We ran PBEsol on the C_{i}-Vac_{Li} complex in AlLi (#227) (in a hole beside the vacant site) (remark: not checked against measurements; may depend on the cell's size) and found that its formation energy relative to that of another arrangement of the same pair is -0.21 eV.